{"compound": "La3YNi4", "space_group": "Cm", "method": "r²SCAN", "average volume per atom [Å^3/atom]": 22.0}